At the r2SCAN level, AuGd4O4N (#164) shows a density of 8.93 g/cc, an energy above the convex hull of competing phases of 135 meV/atom and a crystal binding energy relative to isolated atoms of 6.36 eV per atom.

At the r2SCAN level, Cu3Mn4IrO12 (P1) (remark: the magnetic order is undecided) shows a highest magnetic moment on any atom of 3.24 Bohr magnetons, a magnetization of 0.24 T and an energy of the lowest non-ferromagnetic order relative to the ferromagnetic state of -26 meV per magnetic atom.

At the r2SCAN+rVV10 level, Th2GdSb3 (#194) shows a density of 8.59 g/cc, an energy above the convex hull of competing phases of 36 meV/atom, a crystal binding energy relative to isolated atoms of 5.38 eV per atom and a density of states at the Fermi energy of 0.42 per eV per atom.

According to PBE, Co3Sn2S2 (R-3m) has a heat of formation of -0.34 eV per atom.